LAK ΔSCF on r2SCAN geometries gives a metal with a share of the trapped electrons at an O vacancy holding one H (charge -1; with two electrons trapped on metals) in amorphous InGaZnO_x (In/Ga/Zn molar ratio 4/2/3) (remark: not checked against measurements; a learned potential made the glass; most sites may ionize in a larger cell; most sites are probably less stable than at charge +1) an intersite spread in the chemical shift of the Zn 2p photoelectron binding energy (1σ, restricted to the 5 sites where that atom is Zn) of 0.22 eV.
HSE predicts that a defect pair of a lithium-on-zinc substitution and a lithium-on-zinc substitution in wurtzite zinc oxide in P63mc (charge -1, spin 1/2, about C1 symmetry, nucleus: O with 4 Zn at 1.95 to 1.99 Å, 3.06 Å from the atom with the most spin) has a p-orbital spin population in the atom's PAW sphere of 0.020 electrons.
optB88-vdW//rev-vdW-DF2 gives the surface reaction BH3* → BH2* + H* over Ru(10-15) at a Me-amd coverage of 2.4 per nm² (1.69 nm² cell, Me-amd: N,N'-dimethylacetamidinate) (remark: not checked against measurements) a reaction energy with each species adsorbed separately of -0.21 eV.
HSE06 on r2SCAN geometries gives an O atom (bonded to 1 In and 3 Zn at 1.97 to 2.13 Å) (the higher in coupling of 2 such) in indium zinc oxide (amorphous, 1 In per 5 Zn) (defect-free, quenched sample 6) (remark: such values missed their lab check; a learned potential made the glass) a ¹⁷O NMR quadrupolar coupling parameter C_Q of 2.41 MHz.
r2SCAN + T-matrix and Boltzmann transport gives Ru on Si's site in 4H-SiC in P63mc (4H polytype, hexagonal (h) Si site, charge +1, 1 unpaired electron, no free-carrier scattering, 1e20 defects/cm³, 300 K, relaxation-time approximation) (remark: this method missed its lab check on dopants that give free carriers; the defect's scattering is probably a little low; leaves out scattering by the defect's spin or reorientation; rough, as its electronic state depends on the k-points; sensitive to a small gap between the defect's levels) a cut-off frequency below which phonon modes account for 50% of the lattice heat conduction of 2.6 THz and a phonon mean free path (MFP) at which cumulative κ reaches 50% of the total of 1300 nm.
transition-state theory on HSE06-D3(BJ)//r2SCAN+rVV10 with a CCSD(T) cluster correction predicts that the etch step (*O)3Si(OH) + HCl(g) → (*O)2SiCl(OH) + *OH (HCl breaking the Si-O back bond) on amorphous SiO2 with 1.4 free OH per nm² (at the Si that starts bonded to O at 1.62, O at 1.63, O at 1.65 and O at 1.66 Å, whose 1.66 Å bond breaks, 1.45 nm² cell) (remark: r2SCAN+rVV10 missed its lab check on barriers; one patch of a glass that a learned potential made; one site of one small amorphous model; the surface is metastable, as it has a lower form) has a log base 10 of the number of barrier crossings per second per open site from the gas at 25 °C and 1 Torr of -10.1, a log base 10 of the number of barrier crossings per second per open site from the gas at 250 °C and 1 Torr of -4.8, a log base 10 of the number of barrier crossings per second per open site from the gas at 600 °C and 1 Torr of -1.8, a common logarithm of the rate coefficient in s⁻¹ for crossing the barrier from the adsorbed state at 25 °C of -5.6, a common logarithm of the rate coefficient in s⁻¹ for crossing the barrier from the adsorbed state at 250 °C of 2.1 and a common logarithm of the rate coefficient in s⁻¹ for crossing the barrier from the adsorbed state at 600 °C of 6.2.
GGA-PBEsol predicts that rock salt Al0.67Sc0.33N with Ca on 4.17% of the cation sites and Ti on 4.17% of the cation sites (stress-free, one quasi-random Al28Sc16Ti2Ca2N48 cell) (remark: the same calculation in HSE06 missed its lab check) has a calculated electronic band gap (counting any defect levels) of 0.81 eV.
HSE06 at r2SCAN's lattice predicts that a phosphorus-on-aluminum substitution in α-alumina in R-3c (charge -1, C3 symmetry, atom: the defect's P, with 3 O as neighbours) has an ωE (stiffest axis, all other atoms clamped) of 332 cm⁻¹.
r²SCAN predicts that Zr in P63/mmc (in shear on (0001) along [1-100], other stresses relaxed) has a true shear stress at a shear strain of 17.5% of 3.84 GPa, a true shear stress at a shear strain of 19.2% of 3.74 GPa and a true shear stress at a shear strain of 21% of 3.28 GPa.
DD-r2SCAN gives a defect pair of an oxygen-on-arsenic substitution and a gallium-on-arsenic antisite in cubic gallium arsenide (in its lowest form at each charge) (remark: the spin is unsure) an Ω_rel for q = +1 with EF at the valence-band maximum of -8.9 Å^3, a trace of the relaxation volume tensor for q = +1, EF at the CBM of 9.2 Å^3, a biaxial strain coefficient of the defect formation energy ((001) plane, tensile positive), lowest value over all orientations, charge state +1, Fermi energy at the valence-band edge of -20 meV/%, a biaxial strain coefficient of the defect formation energy ((001) plane, tensile positive), highest value over all orientations, charge state +1, Fermi energy at the valence-band edge of 93 meV/%, a minimum ∂E_form/∂ε over orientations, uniaxial tension along [110] with lateral relaxation, charge state +1, Fermi level at Ev of -50 meV/% and a maximum strain derivative of the defect formation energy over orientations, uniaxial tension along [110], charge state +1, Fermi level at the VBM of 113 meV/%.
r2SCAN + T-matrix and Boltzmann transport predicts that the Zn vacancy in cubic zinc telluride (charge -2, no free-carrier scattering, 1e20 defects/cm³, 300 K, relaxation-time approximation) (remark: this method missed its lab check on dopants that give free carriers; the defect's scattering is probably a little low; a lower structure may have been missed; this charge state may not be the stable one) has a cut-off frequency below which phonon modes account for 50% of the lattice heat conduction of 0.89 THz and a phonon mean free path (MFP) at which cumulative κ reaches 50% of the total of 290 nm.
PBEsol ΔSCF on HSE06 geometries predicts that an added Ti atom (bonded to 6 O at 1.79 to 2.22 Å; 2.4 Å into the amorphous InGa3Zn2O8 from the interface) at Ti on Ga's site with added H (charge +2; 2.7 Å into the amorphous InGa3Zn2O8 from the interface) in a stack of a-HfO2 on a-InGa3Zn2O8 (remark: atoms' shifts narrowly missed their lab check; one small model of the interface; includes a wider rearrangement of the stack; a final state kept from drawing electrons into an empty level) has a Ti 2p3/2 core-level binding energy referenced to the a-InGa3Zn2O8 VBM (calibrated against one experimental line) of 456.33 eV.